Simulation summary

TASK predicts that the (001) surface of potassium borohydride (KBH4) (space group #137) (t_film = 13.0 Å) (remark: doubtful) has a calculated electronic band gap of 7.19 eV.

vdW-DF2 predicts that the (311) surface of purple gold (AuAl2) (t_film = 9.1 Å) (remark: doubtful: it includes the strain energy of another functional's geometry) has a surface energy γ of 0.98 J m-2.

B1WC predicts that the point defect Re_Ge (site 1 of 2) in germanium-III (on 1 of 48 sublattice sites) (remark: doubtful) has a calculated widest band gap in the vicinity of the Fermi level of 0.634 eV and a calculated electronic gap between occupied and empty levels of 0.634 eV.

optB88-vdW gives AgAu3Sn4Sb4 (space group P-43m) a Hill shear modulus of 7.93 GPa, a VRH-averaged elastic modulus E of 22.84 GPa, a highest zone-center phonon frequency of the computed cell of 121.2 cm^-1, a mixing energy relative to AgSnSb and AuSnSb in the F-43m structure of 0.730 meV per atom, a Hill-averaged Poisson ratio of 0.441 and a polycrystalline longitudinal elastic wave velocity v_l of 2.985 km/s.

r2SCAN+SOC gives the (110) surface of Pd2Au2Ag3 (space group #12) (t_film = 3.7 Å) (remark: doubtful) a mean density of states in a window of roughly ±0.2 eV centred on E_F of 0.510 states/eV per atom.

HISS+SOC gives the (100) surface of Sn2HgBi2 (space group #127) (t_film = 12.9 Å) a calculated electronic band gap of 0.00 eV.

LDA predicts that Mn3Rh2Se8 (space group C2/m) (remark: not the ground state) has a mean density of states in a window of roughly ±0.4 eV centred on E_F of 0.589 states/eV per atom, a spin polarisation near the Fermi level of -21.41 % and a maximum site-projected spin moment of 4.053 μ_B.

PBEsol gives the point defect Gd_Zr in AlB2-type zirconium diboride (on 1 of 8 sublattice sites) a substitution energy E_sub of 1.73 eV.